Computed values

Calculations on TiCl4 adsorbed on bare anatase TiO2(001) (coverage 0.78 per nm², reacted: split into TiCl2 (on O) and 2 × Cl (on Ti), 2 Ti-Cl bonds opened) with RPBE-D3//r2SCAN+rVV10 (remark: not checked against measurements; the real surface's reconstruction is left out; other products may be lower) yield a reaction energy for chemisorption from the gas, with reaction at the surface (negative = exothermic) of -3.33 eV.

With r2SCAN+rVV10, we obtain for In(CH3)3 on bare Pd(111) (coverage 0.95 per nm², reacted: split into InCH3 (on Pd) and 2 × CH3 (on Pd), 2 In-C bonds opened) (remark: this method missed its lab check) a reaction energy for chemisorption from the gas, with reaction at the surface (negative = exothermic) of -3.53 eV.

With ωB97M-V//r2SCAN+rVV10, we obtain for adsorption structure of Si2H6 on bare, non-hydroxylated α-Al2O3(0001) (coverage 0.73 per nm², reacted: split into Si2H5 (on O) and H (on Al), 1 Si-H bond opened) (remark: not checked against measurements; other products may be lower) a reaction energy for chemisorption from the gas, with reaction at the surface (negative = exothermic) of -1.39 eV.

Calculations on HCl adsorption complex on hydroxylated rutile SnO2(110) (4.7 terminal OH/nm², 4.7 bridging OH/nm²) (coverage 0.78 per nm², reacted: split into Cl (unbound) and H (on O), 1 Cl-H bond opened) with HSE06-D3//r2SCAN+rVV10 (remark: not checked against measurements; depends on the slab's thickness; other products may be lower) yield a reaction energy for chemisorption from the gas, with reaction at the surface (negative = exothermic) of -0.85 eV.

With r2SCAN+rVV10, we obtain for MoCl5 adsorbed on the clean Si-Co-Si-terminated CoSi2(111) surface (coverage 0.91 per nm², reacted: split into MoCl3 (on Co and Si), Cl (on Co and Si) and Cl (on Si), 2 Mo-Cl bonds opened) (remark: not checked against measurements; other products may be lower) a reaction energy for chemisorption from the gas, with reaction at the surface (negative = exothermic) of -5.16 eV.

Calculations on SiH3Cl adsorbed on the clean, buckled-dimer Ge(100)-p(2×2) surface (coverage 0.78 per nm², reacted: split into SiH3 (on Ge) and Cl (on Ge), 1 Si-Cl bond opened) with rev-vdW-DF2//r2SCAN+rVV10 (remark: the same calculation in r2SCAN+rVV10 missed its lab check; other products may be lower) yield a reaction energy for chemisorption from the gas, with reaction at the surface (negative = exothermic) of -1.21 eV.

Calculations on SiH3(NMe2) adsorbed on bare α-MoO3(010) (coverage 0.77 per nm², reacted: its Si on 2 O, rearranged, and in the adsorbate 1 Si-H bond opened and 1 N-H bond formed) with rev-vdW-DF2//r2SCAN+rVV10 (remark: not checked against measurements; electrons probably enter the slab's conduction band, so it's sensitive to the cell and method; other products may be lower) yield a reaction energy for chemisorption from the gas, with reaction at the surface (negative = exothermic) of -2.69 eV.

With rev-vdW-DF2//r2SCAN+rVV10, we obtain for ClF3 adsorbed on amorphous SiO2 with 4.1 Si-CH3 per nm² (coverage 0.69 per nm², reacted: split into FCl (unbound), CH3F (with CH3 from the surface, unbound) and F (on Si), 2 Cl-F bonds opened) (remark: not checked against measurements; one small patch, and a learned potential made the glass; other products may be lower) a reaction energy for chemisorption from the gas, with reaction at the surface (negative = exothermic) of -5.62 eV.

Calculations on trisilylamine adsorbed on bare Pt(111) (coverage 0.94 per nm², reacted: split into Si3NH3 (on Pt) and 6 × H (on Pt), 6 Si-H bonds opened) with rev-vdW-DF2 (remark: the same calculation in r2SCAN+rVV10 missed its lab check) yield a reaction energy for chemisorption from the gas, with reaction at the surface (negative = exothermic) of -6.61 eV.

Calculations on AlMeCl2 adsorbed on bare C54-TiSi2(001) (coverage 0.64 per nm², reacted: 2 of its Cl on 1 Ti, its Al on 2 Si and 2 Ti, its C on 1 Ti, 1 of its H on 1 Ti, inserted into a surface bond, and in the surface 2 Si-Si and 2 Si-Ti bonds opened and 1 Si-Ti and 1 Si-Si bonds formed) with rev-vdW-DF2 (remark: not checked against measurements; the thin slab distorts; counts from the monomer, though the vapour can be largely dimers; the surface is metastable, as it has a lower form; other products may be lower) yield a reaction energy for chemisorption from the gas, with reaction at the surface (negative = exothermic) of -2.52 eV.

Calculations on SiCl4 on fluorinated cubic bixbyite Y2O3(111) with F_br at 3.1 nm⁻² (coverage 0.52 per nm², reacted: split into SiCl3 (on O and Y) and Cl (on Y), 1 Si-Cl bond opened) with rev-vdW-DF2//r2SCAN+rVV10 (remark: not checked against measurements; other products may be lower) yield a reaction energy for chemisorption from the gas, with reaction at the surface (negative = exothermic) of -2.87 eV.

Calculations on SiH4 adsorbed on bare Mo(110) (coverage 0.89 per nm², reacted: split into SiH (on Mo) and 3 × H (on Mo), 3 Si-H bonds opened) with rev-vdW-DF2 (remark: the same calculation in r2SCAN+rVV10 missed its lab check; other products may be lower) yield a reaction energy for chemisorption from the gas, with reaction at the surface (negative = exothermic) of -2.83 eV.

With r2SCAN+rVV10, we obtain for H2S adsorbed on bare TiC(100) (coverage 0.82 per nm², reacted: split into SH (on C and Ti) and H (on C), 1 S-H bond opened) (remark: this method missed its lab check; other products may be lower) a reaction energy for chemisorption from the gas, with reaction at the surface (negative = exothermic) of -1.13 eV.

Calculations on SiMe3Cl adsorbed on hydroxylated bixbyite In2O3(111), with 3.4 bridging OH per nm² (coverage 0.56 per nm², reacted: split into SiC3H9 (on O) and Cl (on In), 1 Si-Cl bond opened) with ωB97M-V//r2SCAN+rVV10 (remark: not checked against measurements; other products may be lower) yield a reaction energy for chemisorption from the gas, with reaction at the surface (negative = exothermic) of -2.01 eV.

With r2SCAN+rVV10, we obtain for MeOH adsorbed on bare Ti(0001) (coverage 0.84 per nm², reacted: split into CH3O (on Ti) and H (on Ti), 1 O-H bond opened) (remark: this method missed its lab check; the slab's magnetism is unchecked; the slab's magnetism is probably much exaggerated; other products may be lower) a reaction energy for chemisorption from the gas, with reaction at the surface (negative = exothermic) of -3.99 eV.

With r2SCAN+rVV10, we obtain for MoCl5 adsorbed on AlN(0001) with NH2 on 3/4 of the top Al atoms and NH3 on the remaining 1/4 (coverage 1.00 per nm², reacted: split into MoNH2Cl4 (with NH2 from the surface, unbound) and Cl (on Al), 1 Mo-Cl bond opened) (remark: not checked against measurements; the slab has an unscreened polarization field; other products may be lower) a reaction energy for chemisorption from the gas, with reaction at the surface (negative = exothermic) of -1.63 eV.